Simulation summary

RPBE//rev-vdW-DF2 predicts that Mo(N(CH₃)₂)3(ads) on Mo₅Si₃(110) (Si termination) (remark: the same calculation in rev-vdW-DF2 missed its lab check) has a reaction energy to form it from solid molybdenum and gaseous CH₄, NH₃ and H₂ of 8.29 eV.
LAK + Boltzmann transport with a constant mean free path gives WBe12 (I4/mmm) (r2SCAN structure) (remark: the same calculation in r2SCAN missed its lab check) an apparent Hall density at T = 295 K based on the magnitude of the average R_H of 35.1 ×10²² cm⁻³ and a μ_H(295 K) per nm of mean free path of 0.0733 cm²/(V s).
rev-vdW-DF2 predicts that an adlayer of atomic H on Al/Ru-terminated RuAl(110) (1.01 nm² cell) has a work function for an areal density of 1.0 adsorbates per nm² of 4.92 eV, a q_Bader per adsorbate (average, 1.0 nm⁻²) of -0.38 e, a work function for an areal density of 3.9 adsorbates per nm² of 4.94 eV, a q_Bader per adsorbate (average, 3.9 nm⁻²) of -0.40 e, a work function for an areal density of 7.9 adsorbates per nm² of 5.04 eV and a q_Bader per adsorbate (average, 7.9 nm⁻²) of -0.39 e.
r²SCAN-D4//ωB97X-D3(BJ) gives the reaction SbHCl(g) + e⁻ → SbH(g) + Cl⁻(g) (remark: not checked against measurements) an E_th (thermochemical, 0 K) of -0.40 eV.